DFT results

We ran r2SCAN on güggenite (Cu2MgO3) and found that its Cu 3d orbital occupancy per atom is 9.3, its occupied Cu 3d band center relative to the valence band maximum is -2.27 eV, its O 2p orbital occupancy per atom is 5.3 and its occupied O 2p band center relative to the valence band maximum is -3.70 eV.

We ran r2SCAN+U on strontium manganate(VI) in P2_1/c, monoclinic and found that its hole mass along the a-axis is 1.7 m₀, its m_h* (⊥ ab plane) is 6.1 m₀ and its b-axis hole effective mass is 12 m₀.